Calculated properties

Al1 Cu1 Ni1 Ti1 in F4̄3m / r2SCAN+rVV10 / mean atomic volume 13 Å3/atom
Na4AuIBrCl in P2/m / r2SCAN / highest phonon frequency at q = 0 for the cell used in the calculation 197.3 cm-1 / mixing energy relative to Na₄AuBr₂Cl and Na₄AuI₂Cl in the P2/m structure -1.665 meV/atom
As1 Sb1 Se3 in C2/m / rVV10 / mean atomic volume 27 Å3/atom
HfS2 in Pbca / r2SCAN / heat of formation -1.7 eV per atom
Al1 Au1 Te2 in I4̄2d, in the unit cell of AuGaTe₂ / MACE-MPA-0 (machine-learned potential) (remark: without LO-TO splitting) / highest optical phonon frequency at Γ 281 cm-1
C1 Cd1 N2 in I4̄2d, +1.5% biaxial strain in (100), no Poisson relaxation / HISS / calculated energy band gap 4.4 eV
Mg2HgZn2Se5 in R3m, +3% uniaxial strain along [11-20] / r2SCAN+SOC / energy relative to the unstrained structure 3.774 meV/atom / σ_uniaxial (tensile > 0) 1.571 GPa
Bi1 Li2 S4 Sb1 in P2/m / r2SCAN / directional harmonic mean hole mass ⟨1/m_h*⟩⁻¹ 0.972 m₀
Co4 Cu1 Y5 in P4/mmm / r2SCAN / mean atomic volume 20 Å3/atom
N1 Ti2 in P3̄m1, in the unit cell of Hf₂N / PBEsol (remark: doubtful: a control may not isolate what it is meant to, or may not be quite as described) / ρλ product along [001] 10.30 10⁻¹⁶ Ω m²
Al3Ga2Sb2As3 in Cm / r2SCAN / directional harmonic mean hole mass ⟨1/m_h*⟩⁻¹ 0.198 m₀ / highest phonon frequency at q = 0 for the cell used in the calculation 354.7 cm-1 / mixing energy relative to Al₅Sb₂As₃ and Ga₅Sb₂As₃ in the Cm structure -11.64 meV/atom
Li2 Se3 Sn1 Sr1 Te1 in Cm / LDA / heat of formation -1.1 eV per atom
Fe1 Li1 O6 Zr2 in R3 / r2SCAN+rVV10 / magnetization M 0.5 μB per atom
F2 H1 Na3 in Immm, +0.8% uniaxial deformation along [001] / PBEsol / calculated energy band gap 4.3 eV
ordered Cs₀.₅Rb₀.₅O in C222₁ / DD-RSH-CAM / calculated energy band gap 5.6 eV
O6 Sr3 W1 in C2/m / HSE06+BSE / lowest direct exciton binding energy 1.160 eV / energy of the lowest optically active exciton 4.012 eV / n(589 nm) with excitonic effects 2.144
Au2 Cu1 Ir6 Ta3 in Immm / PBEsol / heat of formation -0.4 eV per atom
Ca2 Co4 Ge4 Lu1 Y1 in C2/m / PET-OMat-S (machine-learned potential) / θ_D from elastic constants 260.0 K
Ti3Ni in P4/mmm / PBEsol / lowest zone-center optical phonon frequency (negative if imaginary) 156.1 cm-1
B2 In2 P1 Sb3 in R3m / GAM / heat of formation 0.4 eV per atom
In1 Sn1 in P4/mmm / PBEsol+D3(BJ)-ATM / lowest zone-center optical phonon frequency (negative if imaginary) 30.00 cm-1
Bi2 O7 Sr2 in Imma / PBEsol (remark: doubtful) / ε(0) 24
F6 K1 Na1 Si1 in P312 / PBEsol (remark: without LO-TO splitting) / highest optical phonon frequency at Γ 700 cm-1
Cu1 In5 S4 Se4 in P4̄2m / PET-OMat-S (machine-learned potential) (remark: without LO-TO splitting) / highest optical phonon frequency at Γ 301 cm-1
Fe1 Hf2 Mn3 in R3̄m, +2% uniaxial deformation along [0001] / vdW-DF-cx / magnetization M 0.5 μB per atom
Ba2 Se3 Sr4 Te3 in C2/m / optB88-vdW (remark: doubtful: it includes the strain energy of another functional's geometry) / mixing energy relative to Ba₂SeTe and Sr₂SeTe in the R3̄m structure 13.94 meV/atom
MgInZr8Au2 in I4/mmm / r2SCAN-L (remark: doubtful: it includes the strain energy of another functional's geometry) / heat of formation -0.3 eV per atom
Al1 H5 K2 in P4/mmm / vdW-DF3-opt1 / calculated energy band gap 2.1 eV
CsKMnF2Cl4 in I-4m2 / r2SCAN+SOC (remark: doubtful: it includes the strain energy of another functional's geometry) / mixing energy relative to Cs₂MnF₂Cl₄ and K₂MnF₂Cl₄ in the I4/mmm structure 14.13 meV/atom
RbK2Cu3AsP in R3m / HSE06 (remark: doubtful: it includes the strain energy of another functional's geometry) / mixing energy relative to RbK₂Cu₃As₂ and RbK₂Cu₃P₂ in the R3̄m structure 0.248 meV/atom
Al1 B1 Ga2 N4 in R3m / PBEsol / directional harmonic mean hole mass ⟨1/m_h*⟩⁻¹ 0.542 m₀ / Voigt–Reuss–Hill shear modulus 82.90 GPa / Hill Young's modulus E_H 220.3 GPa / C11 302.9 GPa / C12 208.9 GPa
Ba1 O8 P2 Si1 in C2/m, at p = 3 GPa / r2SCAN+D4 (remark: without LO-TO splitting) / highest optical phonon frequency at Γ 1228 cm-1